the reaction Ru(CH3C(CH)C(CH2)CH3)(CO)3* → Ru(CO)3* + CH3C(CH)C(CH2)CH3* on Ru(0001) was studied in rev-vdW-DF2 (remark: this method missed its lab check), where its energy barrier for the surface reaction from the adsorbed initial state equals 0.07 eV.
Within r2SCAN+rVV10//rev-vdW-DF2, the elementary step C2H5* + * → CH3CH* + H* on Mo(321) (remark: the same calculation in rev-vdW-DF2 missed its lab check) is found to have an energy barrier for the surface reaction from the adsorbed initial state of 0.84 eV.